Formula, Symmetry, System, Theory, Remark, top zone-centre optical mode [cm^-1]
orthorhombic La4Co3Zn, "Pmm2, orthorhombic", -, PET-OMat-S (machine-learned potential), doubtful: it relaxed to a cell whose proportions differ from the given one's by over 8%; without LO-TO splitting, 199
C7H5IO2, P21, at 3 GPa, HSE06+D3(BJ), without LO-TO splitting, 3259